DFT results

tetragonal Hf2RuIr in P4/mmm, no. 123
functional: r²SCAN
plasma energy: 5.21 eV
v_F,rms: 5.75 ×10⁵ m/s
figure of merit ρ_0λ: 11.1 ×10⁻¹⁶ Ω m²
minimum unscreened plasma frequency: 3.95 eV
maximum Drude plasma frequency: 5.73 eV
product of bulk resistivity and mean free path (ρ_0λ) along the optimal axis: 9.08 ×10⁻¹⁶ Ω m²